## V2Ti2C3N(11-20) (R-3m, rhombohedral), 7.4 Å film
GGA-PBEsol results
surface energy σ: 3.46 J/m^2

## SnFrAs(10-10) (P6_3mc, hexagonal), 7.3 Å film
HISS+SOC results
remark: doubtful: it includes the strain energy of another functional's geometry
surface energy σ: 0.42 J/m^2

## Ca3Sn (P63/mmc), (10-11) surface, 8.2 Å film
HSE06 results
remark: doubtful: it includes the strain energy of another functional's geometry
surface energy σ: 0.81 J/m^2

## ZnMg2Ba3(101) (P4/mmm, tetragonal), 11.7 Å film
LDA results
remark: doubtful: it includes the strain energy of another functional's geometry
surface energy σ: 0.82 J/m^2

## SrAg3Ga (I4mm), (100) surface, 4.7 Å film
HSE06 results
remark: doubtful: it includes the strain energy of another functional's geometry
surface energy σ: 0.68 J/m^2

## Cu2NiSr(11-20) (R-3m, rhombohedral), 4.1 Å film
MACE-MPA-0 (machine-learned potential) results
surface energy σ: 0.96 J/m^2

## SnPo(110) (F-43m, cubic), 7.6 Å film
r²SCAN results
surface energy σ: 0.09 J/m^2

## CuPdHf(110) (I4mm, tetragonal), 7.1 Å film
r²SCAN results
surface energy σ: 1.71 J/m^2

## Fe5O8 (C2/m), (110) surface, 4.8 Å film
HSE06 results
remark: doubtful: it includes the strain energy of another functional's geometry
surface energy σ: 0.64 J/m^2

## PdLa2O2(100) (I4/mmm, tetragonal), 7.9 Å film
LDA results
remark: doubtful: it includes the strain energy of another functional's geometry
surface energy σ: 0.79 J/m^2

## Sc5S6(010) (C2/m, monoclinic), 10.9 Å film
GGA-PBEsol results
surface energy σ: 1.59 J/m^2

## NiIr2Ge4(110) (C2/m, monoclinic), 10.1 Å film
BEEF-vdW results
remark: doubtful: it includes the strain energy of another functional's geometry
surface energy σ: 1.32 J/m^2

## TiNb3 (Fm-3m), (110) surface, 9.2 Å film
HSE06 results
remark: doubtful: it includes the strain energy of another functional's geometry
surface energy σ: 2.10 J/m^2

## Al2GaNi4Y(10-10) (R-3m, rhombohedral), 4.6 Å film
r2SCAN+rVV10 results
surface energy σ: 1.87 J/m^2

## LaSb(110) (P4/mmm, tetragonal), 17.5 Å film
HSE06 results
remark: doubtful: it includes the strain energy of another functional's geometry
surface energy σ: 0.69 J/m^2

## Sr2Ag2In (P4/mbm), (100) surface, 8.1 Å film
HISS results
remark: doubtful: it includes the strain energy of another functional's geometry
surface energy σ: 0.58 J/m^2

## VNaF4(001) (P2_1/c, monoclinic), 3.7 Å film
GGA-PBEsol results
surface energy σ: 0.40 J/m^2

## AgYSe2(11-20) (P-3m1, trigonal), 12.1 Å film
MACE-MPA-0+D3(BJ) (machine-learned potential) results
surface energy σ: 0.92 J/m^2

## In4CuPd(100) (I422, tetragonal), 13.2 Å film
r²SCAN results
surface energy σ: 0.81 J/m^2

## Bi2ZrHf3As2(11-20) (P3m1, trigonal), 9.8 Å film
r²SCAN results
surface energy σ: 1.38 J/m^2

## YAlSi2 (P-3m1), (10-11) surface, 10.1 Å film
vdW-DF2 results
remark: doubtful: it includes the strain energy of another functional's geometry
surface energy σ: 1.03 J/m^2

## Cs2SrSn2Se4 (C2/m), (010) surface, 6.3 Å film
GGA-PBEsol results
remark: doubtful: the cells may differ in a second way, such as a distortion that only some of them made, so their differences needn't come from the stated change
surface energy σ: 0.37 J/m^2

## RhRuHf2(110) (Fm-3m, cubic), 4.6 Å film
GGA-PBEsol results
surface energy σ: 1.95 J/m^2

## Ni5Cr(10-10) (P-62m, hexagonal), 14.7 Å film
HSE06 results
remark: doubtful: it includes the strain energy of another functional's geometry
surface energy σ: 1.48 J/m^2

## Ba2Pd6CuP (R-3m), (11-20) surface, 10.2 Å film
GGA-PBEsol results
surface energy σ: 1.07 J/m^2

## FeTi2(100) (I4/mmm, tetragonal), 8.9 Å film
GGA-PBEsol results
surface energy σ: 2.63 J/m^2

## Ag4Cu (C2/m), (001) surface, 11.4 Å film
EAM (force field) results
surface energy σ: 1.08 J/m^2

## Zr3MoC2N2 (Cm), (010) surface, 8.0 Å film
GGA-PBEsol results
surface energy σ: 2.85 J/m^2

## AlNi2P(010) (P2_1/c, monoclinic), 8.2 Å film
HSE06 results
remark: doubtful: it includes the strain energy of another functional's geometry
surface energy σ: 1.59 J/m^2

## Sn4Au2Pd(010) (C2/m, monoclinic), 8.3 Å film
vdW-DF3-opt2 results
remark: doubtful: it includes the strain energy of another functional's geometry
surface energy σ: 0.93 J/m^2

## NaKRbSb(110) (F-43m, cubic), 14.4 Å film
PET-OMat-S (machine-learned potential) results
surface energy σ: 0.18 J/m^2

## IrRuLaP2(100) (P4/nmm, tetragonal), 8.4 Å film
PET-OMAD-S (machine-learned potential) results
surface energy σ: 1.35 J/m^2